{"compound": "low-density non-crystalline InGaZnO4 (mass density 5.53 g/cm³)", "system": "O atom (neighbours Zn at 1.87 Å (which has 4 O), In at 2.03 Å (4 O), In at 2.09 Å (4 O); 2.02 Å from the defect) at an O vacancy holding one H (charge 0; as H on metal; the missing O was bonded to 3 In and 1 Zn; nearest metals In at 1.8 Å, Zn at 2.2 Å, In at 2.5 Å, In at 2.7 Å and In at 2.8 Å)", "method": "r²SCAN", "remark": "a learned potential made the glass; it may ionize in a larger cell; this form is never the stable one in HSE06", "N_s↑ − N_s↓ in the atom's PAW sphere [electrons]": 0.004, "p-electron spin moment of the atom within its PAW sphere [electrons]": 0.052}
{"compound": "quartz (silicon(IV) oxide)", "space_group": "P3221, no. 154", "system": "Ag_Si center", "method": "G₀W₀@r²SCAN + r²SCAN relaxation energies", "remark": "less sure for a partly filled d or f shell; an unsure finite-size correction; the host's gap may be too narrow; not converged with the cell's size; not checked against measurements", "(-1/-2) thermodynamic transition level above the valence band edge [eV]": 5.43, "(-2/-3) thermodynamic transition level above the valence band edge [eV]": 7.64}